DFT results

ωB97M-V//ωB97X-D3(BJ) run on gas-phase bond fission of VOBr yielding VBr + O (remark: not checked against measurements; unsure, as CCSD(T) disagrees) finished: dissociation energy at 0 K = 6.29 eV
LDA run on antipolar orthorhombic (Pbca) HfO2 with W on 12.5% of the cation sites and compensating vacancies on 6.25% of the cation sites, stress-free, one quasi-random Hf26W4O64 cell (remark: not checked against measurements) finished: computed energy gap (counting any defect levels) = 2.38 eV
r²SCAN+rVV10 run on one Sr atom on free-standing monolayer 1H-MoS2 with a vacancy of one Mo and all its six S neighbours, where it lands finished: Bader effective charge of Sr, positive for electron loss = 1.51 e, Sr magnetic moment (Hirshfeld) = 0.04 μ_B, net spin moment = 4 μ_B, nearest-neighbour Sr–S distance = 3.17 Å, nearest-neighbour Sr–Mo distance = 3.61 Å
r²SCAN+rVV10 run on a-SiO2 (4.1 F/nm²), etch step (*O)2SiF2 + HCl(g) → (*O)SiClF2 + *OH (HCl breaking the Si-O back bond), at the Si that starts bonded to F at 1.56, F at 1.58, O at 1.60 and O at 1.61 Å, whose 1.61 Å bond breaks, 1.45 nm² cell (remark: not checked against measurements; one patch of a glass that a learned potential made; one site of one small amorphous model; the surface is metastable, as it has a lower form) finished: E_ads = E(surface + reactant) − E(surface) − E(reactant) = -0.28 eV, reaction energy ΔEr (product relative to isolated reactants) = 0.23 eV, product energy relative to the separated reactants at the best site found = 0.11 eV